{"compound": "TlI-type stannous sulfide", "system": "Mg interstitial defect (Mg_i)", "method": "a hydrogen-like model (on r2SCAN+rVV10's band mass)", "remark": "a hydrogen-like estimate", "donor ionisation energy (EC − ED) [eV]": 0.00, "ionization energy of the deepest defect level, measured from the nearer band edge [eV]": 0.00}
{"compound": "InP (indium monophosphide)", "system": "Co substitutional on In (CoIn)", "method": "r2SCAN, against HSE06's band edges", "donor ionisation energy (EC − ED) [eV]": 1.30, "acceptor energy level EA measured from the top of the valence band [eV]": 0.19, "ionization energy of the deepest defect level, measured from the nearer band edge [eV]": 0.19}
{"compound": "ZnIn4P4S", "space_group": "R3m", "system": "Pt on In's site", "method": "r2SCAN+rVV10, against HSE06's band edges", "donor ionisation energy (EC − ED) [eV]": 1.27, "acceptor energy level EA measured from the top of the valence band [eV]": 0.57, "ionization energy of the deepest defect level, measured from the nearer band edge [eV]": 0.57}
{"compound": "h-boron nitride", "space_group": "P6_3/mmc, #194", "system": "Fe substitutional on B (FeB)", "method": "r2SCAN+rVV10, against HSE06's band edges", "donor ionisation energy (EC − ED) [eV]": 4.28, "acceptor energy level EA measured from the top of the valence band [eV]": 3.73, "ionization energy of the deepest defect level, measured from the nearer band edge [eV]": 1.78, "defect luminescence band maximum [eV]": 3.22, "classical energy barrier to non-radiative capture at the defect [eV]": 5.08}
{"compound": "Zn2Ti3O8", "space_group": "P63mc", "system": "La on Ti's site", "method": "r2SCAN, against HSE06's band edges", "donor ionisation energy (EC − ED) [eV]": 3.04, "acceptor energy level EA measured from the top of the valence band [eV]": 0.99, "ionization energy of the deepest defect level, measured from the nearer band edge [eV]": 0.99}
{"compound": "Mg2GeSiN4", "space_group": "Pmn2_1, #31", "system": "S interstitial defect (S_i)", "method": "r2SCAN, against HSE06's band edges", "donor ionisation energy (EC − ED) [eV]": 3.13, "ionization energy of the deepest defect level, measured from the nearer band edge [eV]": 0.83}
{"compound": "Ag2Al2SeS3", "space_group": "C2, #5", "system": "vanadium substitutional on Al", "method": "r2SCAN, against HSE06's band edges", "donor ionisation energy (EC − ED) [eV]": 2.05, "acceptor energy level EA measured from the top of the valence band [eV]": 2.55, "ionization energy of the deepest defect level, measured from the nearer band edge [eV]": 0.86}
{"compound": "Sr2GeO4 (strontium orthogermanate)", "space_group": "Pna2_1, #33", "system": "Co interstitial defect (Co_i)", "method": "r2SCAN, against HSE06's band edges", "donor ionisation energy (EC − ED) [eV]": 1.27, "acceptor energy level EA measured from the top of the valence band [eV]": 4.45, "ionization energy of the deepest defect level, measured from the nearer band edge [eV]": 2.55}
{"compound": "tetragonal SrHfO3", "space_group": "I4/mcm", "system": "interstitial Cu", "method": "r2SCAN, against HSE06's band edges", "donor ionisation energy (EC − ED) [eV]": 1.05, "acceptor energy level EA measured from the top of the valence band [eV]": 4.68, "ionization energy of the deepest defect level, measured from the nearer band edge [eV]": 2.07}
{"compound": "M-yttrium orthotantalate", "space_group": "C2/c, #15", "system": "P interstitial defect (P_i)", "method": "r2SCAN, against HSE06's band edges", "donor ionisation energy (EC − ED) [eV]": 1.83, "acceptor energy level EA measured from the top of the valence band [eV]": 3.89, "ionization energy of the deepest defect level, measured from the nearer band edge [eV]": 2.79}
{"compound": "SnPOF7", "space_group": "Pbca, #61", "system": "Pb substitutional on Sn (PbSn)", "method": "r2SCAN+rVV10, against HSE06's band edges", "donor ionisation energy (EC − ED) [eV]": 5.45, "acceptor energy level EA measured from the top of the valence band [eV]": 4.10, "ionization energy of the deepest defect level, measured from the nearer band edge [eV]": 2.93, "defect luminescence band maximum [eV]": 3.39, "classical energy barrier to non-radiative capture at the defect [eV]": 1.40}
{"compound": "Sn3O4", "space_group": "P21/c", "system": "W on Sn's site", "method": "r2SCAN+rVV10, against HSE06's band edges", "donor ionisation energy (EC − ED) [eV]": 0.58, "ionization energy of the deepest defect level, measured from the nearer band edge [eV]": 0.94}
{"compound": "Cd3BeS4", "space_group": "I-42m", "system": "Pb on Cd's site", "method": "r2SCAN, against HSE06's band edges", "donor ionisation energy (EC − ED) [eV]": 1.86, "ionization energy of the deepest defect level, measured from the nearer band edge [eV]": 0.85}
{"compound": "zinc-blende AlP", "space_group": "F-43m", "system": "interstitial Na", "method": "a hydrogen-like model (on r2SCAN's band mass)", "remark": "a hydrogen-like estimate", "donor ionisation energy (EC − ED) [eV]": 0.05, "ionization energy of the deepest defect level, measured from the nearer band edge [eV]": 0.05}
{"compound": "weberite-type La3TaO7", "system": "F interstitial defect (F_i)", "method": "r2SCAN, against HSE06's band edges", "donor ionisation energy (EC − ED) [eV]": 3.48, "ionization energy of the deepest defect level, measured from the nearer band edge [eV]": 1.51, "acceptor energy level EA measured from the top of the valence band [eV]": 1.51}
{"compound": "SiO2 (silicon(IV) oxide)", "space_group": "Pm-3m, #221", "system": "S substitutional on Si (SSi)", "method": "r2SCAN, against HSE06's band edges", "donor ionisation energy (EC − ED) [eV]": 5.33, "acceptor energy level EA measured from the top of the valence band [eV]": 6.30, "ionization energy of the deepest defect level, measured from the nearer band edge [eV]": 2.04}
{"compound": "Ag2CdSnSe3S", "space_group": "Cm, #8", "system": "S interstitial (S_i)", "method": "r2SCAN+rVV10, against HSE06's band edges", "donor ionisation energy (EC − ED) [eV]": 0.62, "ionization energy of the deepest defect level, measured from the nearer band edge [eV]": 0.20}
{"compound": "MoN2", "space_group": "P-6m2", "system": "Br on N's site", "method": "r2SCAN, against HSE06's band edges", "donor ionisation energy (EC − ED) [eV]": 0.37, "ionization energy of the deepest defect level, measured from the nearer band edge [eV]": 0.62}
{"compound": "tetragonal silicon(IV) sulfide", "system": "Co substitutional on Si (CoSi)", "method": "r2SCAN, against HSE06's band edges", "donor ionisation energy (EC − ED) [eV]": 3.53, "acceptor energy level EA measured from the top of the valence band [eV]": 1.45, "ionization energy of the deepest defect level, measured from the nearer band edge [eV]": 1.64}
{"compound": "Ge4Se9", "space_group": "Pca21", "system": "Sb on Ge's site", "method": "r2SCAN+rVV10, against HSE06's band edges", "donor ionisation energy (EC − ED) [eV]": 1.36, "acceptor energy level EA measured from the top of the valence band [eV]": 1.41, "ionization energy of the deepest defect level, measured from the nearer band edge [eV]": 0.91, "defect luminescence band maximum [eV]": 0.82, "classical energy barrier to non-radiative capture at the defect [eV]": 0.31}
{"compound": "In4GeSe4", "space_group": "Pa-3, #205", "system": "Ga interstitial defect (Ga_i)", "method": "a hydrogen-like model (on r2SCAN's band mass)", "remark": "a hydrogen-like estimate", "donor ionisation energy (EC − ED) [eV]": 0.01}
{"compound": "Lu2Mo3O12", "space_group": "Pbcn", "system": "Ta on Lu's site", "method": "r2SCAN, against HSE06's band edges", "donor ionisation energy (EC − ED) [eV]": 1.10, "acceptor energy level EA measured from the top of the valence band [eV]": 4.93, "ionization energy of the deepest defect level, measured from the nearer band edge [eV]": 1.70}
{"compound": "SrSiO3", "space_group": "Pm-3m", "system": "Fe on Si's site", "method": "r2SCAN, against HSE06's band edges", "donor ionisation energy (EC − ED) [eV]": 3.94, "acceptor energy level EA measured from the top of the valence band [eV]": 0.80, "ionization energy of the deepest defect level, measured from the nearer band edge [eV]": 1.00}
{"compound": "MgCdGe2P4", "space_group": "I-4", "system": "Cr on Ge's site", "method": "r2SCAN, against HSE06's band edges", "donor ionisation energy (EC − ED) [eV]": 2.04, "acceptor energy level EA measured from the top of the valence band [eV]": 1.28, "ionization energy of the deepest defect level, measured from the nearer band edge [eV]": 0.90}